Simulation summary

- orthorhombic ordered Cs0.5K0.5Cl [Cmcm, #63]: LDA average electron effective mass 0.43 m_0
- brucite-type H2CdO2: PBE+D3(BJ) average electron effective mass 0.31 m_0
- orthorhombic MgHfTiO5 [Amm2, #38]: LDA+U (remark: doubtful) average electron effective mass 3.25 m_0
- CsAsF6 [R-3]: LDA average electron effective mass 0.86 m_0
- orthorhombic Sb2S3 [Pnma, #62], 2D sheet, 1 layer thick: PBE+D3(BJ) average electron effective mass 0.20 m_0
- monoclinic Mg6SeSTe4 [Cm, #8]: PBEsol (remark: doubtful) average electron effective mass 0.24 m_0
- monoclinic W2MoS3Se3 [Cm, #8]: PBE+D3(BJ) (remark: doubtful) average electron effective mass 0.60 m_0
- orthorhombic MgCdZn2O4 [Amm2, #38]: LDA average electron effective mass 0.18 m_0
- La2TaSbO8 [Cm]: PBE average electron effective mass 1.41 m_0
- In6P3SbAs2 [P31m]: r2SCAN+rVV10 average electron effective mass 0.04 m_0
- monoclinic HfSi2N4 [Pm, #6]: GFN1-xTB (tight binding) (remark: doubtful) average electron effective mass 7.07 m_0
- orthorhombic RbK2B2Ta3O12 [Amm2, #38]: mBJ average electron effective mass 0.73 m_0
- W3MoS4O4 [Cm]: r2SCAN average electron effective mass 0.64 m_0
- monoclinic ordered Ge0.25Si0.75O2 [C2, #5]: BLYP average electron effective mass 0.60 m_0
- trigonal Al2CS [P3m1, #156]: r2SCAN+D3(BJ) average electron effective mass 0.39 m_0
- HfZrTi2O8 [Imm2]: PBEsol average electron effective mass 1.17 m_0
- rhombohedral ordered GaP0.2As0.8 [R3m, #160]: LDA average electron effective mass 0.03 m_0
- tetragonal YLuV2O8 [I-4, #82]: PBE average electron effective mass 2.48 m_0
- rhombohedral Rb2O6IBr [R3m, #160]: r2SCAN+D4 average electron effective mass 0.62 m_0
- rhombohedral CaAlBSnO6 [R3, #146]: PBEsol average electron effective mass 0.51 m_0
- orthorhombic SnO [Pmn21, #31]: PBE+D3(BJ) average electron effective mass 0.31 m_0
- trigonal ordered InSe0.5S0.5 [P-3m1, #164], 2D sheet, 1 layer thick: LDA average electron effective mass 0.20 m_0
- trigonal In9Ga3Se9TeS2 [P31m, #157]: LDA (remark: doubtful: the gap is so narrow that the bands may be inverted) average electron effective mass 0.06 m_0
- rhombohedral GaLu3O6 [R3, #146]: PBEsol average electron effective mass 0.37 m_0
- rhombohedral BiAsSe2Te [R3m, #160], 2D sheet, 3L: PBE+D3(BJ) average electron effective mass 0.09 m_0
- rhombohedral BiI3, 2D sheet, 2L: r2SCAN+D3(BJ) (remark: doubtful: the result may have an error that comes from the set-up or the analysis) average electron effective mass 0.45 m_0
- rhombohedral Ga4LuIn3O12 [R3, #146]: PBEsol average electron effective mass 0.23 m_0
- WSSe [P-3m1], sheet, 1 layer: PBE+D3(BJ) (remark: doubtful) average electron effective mass 0.63 m_0
- Al2AsSb [R3m]: PBEsol average electron effective mass 0.08 m_0
- 3R-MoS2 [R3m, #160], 2D sheet, 4L: LDA average electron effective mass 0.71 m_0
- monoclinic LuTaO4 [P2/c, #13]: PBEsol (remark: doubtful) average electron effective mass 1.59 m_0
- MgZnSe2 [R3m]: vdW-DF-cx+U average electron effective mass 0.14 m_0